CHGNet 0.3.0 (machine-learned potential) gives RuRhGa2 [Fm-3m] a volume of 14 Å³ per atom.

PBEsol gives Ag6TeSe6 [R-3m, #166] a volume of 23 Å³ per atom.

LDA gives SnGeSe4 [C2/m] (+1.5% biaxial strain in the (100) plane) a volume of 23 Å³ per atom.

r2SCAN predicts that zinc scandium aluminum oxide (Zn2ScAl3O8) [R-3m, #166] has a volume of 10 Å³ per atom.